With anisotropic Eliashberg theory in r²SCAN, we obtain for Ta7W5 (P4/mmm) a superconducting temperature by anisotropic Eliashberg theory in r2SCAN of 1.9 K.

With Meep, on r²SCAN, we obtain for Fe8Co2Si (C2/m) (gap: HSE06, wavelength: 193, period: 100, width: 30, height: 150) a wire-grid extinction ratio at 193 nm of 15.4 dB and a wire-grid transmittance at 193 nm of 26 %.

Calculations on Gd2Cu2Sn (P4/mbm) with DFT (r2SCAN) yield a calculated band gap of 0.00 eV.

With DFT (r2SCAN), we obtain for the (110) surface of HoIrSi2 (Cmcm) a surface energy of 1.59 J/m2.

With phonons at Γ and the response to a field (r²SCAN+rVV10), we obtain for CsBe4P3 (P4/mmm) a static permittivity, as AMSET was given it of 14.5 and a polar phonon's effective energy of 35 meV.

Calculations on the (0001) surface of Ti5Si3N (P6_3/mcm) with DFT (r2SCAN) yield a work function of 3.33 eV.

Calculations on Li2TeCl6 (P-31m) with r²SCAN+rVV10 yield a magnetic moment of 0.00 μB/atom.

With derived from AMSET without the carriers' screening of phonons (r²SCAN's bands fitted to HSE06's, with spin-orbit coupling), and from the phonons' Boltzmann equation (r²SCAN), we obtain for ordered Mg0.5Zn0.5Se (Pmn2_1) a peak figure of merit with electrons at 600 K for the lattice scaled from 300 K of 0.0337.

Calculations on LiMgPO4 (Pnma) with r²SCAN+rVV10 yield a density of 3.04 g/cm³, an energy above competing phases of -24 meV/atom and a cohesive energy of 5.44 eV/atom.

Calculations on CrNbO4 (C2/m) with r²SCAN+U yield a volume of 12.6 Å³/atom.

Calculations on the (110) surface of Tm4NiHg (F-43m) (no spin) with DFT (r2SCAN) yield a work function of 3.46 eV.

Calculations on Bi4As3Se (Pm) with the Boltzmann equation for a metal (r²SCAN, scaled by Ziman's formula, with PBEsol's spin-orbit correction) yield a phonon-limited resistivity at 77 K by Ziman's formula in r2SCAN, with any correction for spin-orbit coupling of 26.60 μΩ cm.

Calculations on Bi2InO4F (C2/m) with G₀W₀@r²SCAN yield an electrons' onset of fast impact ionisation by G0W0 of 8.03 eV, a calculated band gap by G0W0, as the ionisation rates use it of 3.77 eV, a holes' onset of fast impact ionisation by G0W0 of 8.7 eV and a lifetime of electrons 15 eV above the conduction bottom by G0W0 of 1.08 fs.

With DFT (r2SCAN), we obtain for the (211) surface of CsPd4Sb12 (Im-3) a surface energy of 0.50 J/m2.

With DFT (r2SCAN), we obtain for the (110) surface of A15 V3Ir a surface energy of 3.37 J/m2.

With DFT (r2SCAN), we obtain for Co3Ni5 (P2/m) a density of 9.22 g/cm³, an energy above competing phases of 17 meV/atom, a cohesive energy of 4.68 eV/atom and a states at Fermi level of 0.89 per eV per atom.

Calculations on Cr2F5 (C2/c) with DFT (r2SCAN) yield a formation energy of -2.93 eV/atom.

Calculations on K2NdP5O15 (Cc) with DD-r²SCANH (remark: 4f levels left out) yield an excess of the least direct gap over the band gap by DD-r2SCANH of 0.05 eV.

Calculations on Ta3WSe2S6 (Imm2) with rev-vdW-DF2 yield a volume of 19.5 Å³/atom.

Calculations on Cd2SnSiAs4 (I-4) with strained cells' levels (r²SCAN, without spin-orbit coupling) yield a holes' deformation potential of 1.1 eV.

Calculations on Ca2MnO4 (I4/mmm) (gap: own, wavelength: 248, period: 100, width: 30, height: 150) with r²SCAN with the gap of ABINIT's r²SCAN, with independent particles yield a film's refractive index n at 248 nm of 2.01 and a film's extinction coefficient k at 248 nm of 0.69.

With DFT (r2SCAN), we obtain for antiperovskite La3InN (Pm-3m) a density of 6.67 g/cm³, an energy above competing phases of -76 meV/atom, a cohesive energy of 4.83 eV/atom and a states at Fermi level of 0.44 per eV per atom. In experiments on it, the density is 6.821 g/cm³ (cubic, calculated from X-ray lattice parameter).

With r²SCAN+rVV10, we obtain for ScMnSi (P-62m) a volume of 16.3 Å³/atom.

With r²SCAN+rVV10, we obtain for La3SnSi (Cmmm) a largest atomic moment of 0.12 μB, a magnetisation of 0.00 T, a size of the spin polarisation at Fermi level of 0.00 % and a lead of parallel spins over the best other order of -40 meV per magnetic atom.

Calculations on the (001) surface of RbNa2NbO4 (I-42m) with DFT (r2SCAN) yield a surface energy of 0.60 J/m2.

Calculations on RbLiCdSe2 (I-4m2) with DFT (r2SCAN) yield a calculated band gap of 2.06 eV.

Calculations on the (010) surface of GeSe (Cmcm) with r²SCAN+D4 yield a surface energy of 0.13 J/m2.

Calculations on La2Pt3P (R-3m) with r²SCAN, with independent particles yield a film's extinction coefficient k at 365 nm of 2.23 and a film's refractive index n at 365 nm of 2.43.

Calculations on ScFe6Al6 (Immm) with DFT (r2SCAN) yield a bulk modulus of 128 GPa.

With HSE06 with spin-orbit coupling where it matters, over all directions, we obtain for ZnBeO2 (I-42d) an electron effective mass of 0.40 m_e.

With DFT (r2SCAN), we obtain for the (10-10) surface of LaHS (P63/mmc) an ionization potential of 5.47 eV.

Calculations on Lu2TiO5 (Cmcm) with HSE06+D3 yield a calculated least direct gap of 5.00 eV, a density of 7.29 g/cm³ and an energy above competing phases of 86 meV/atom.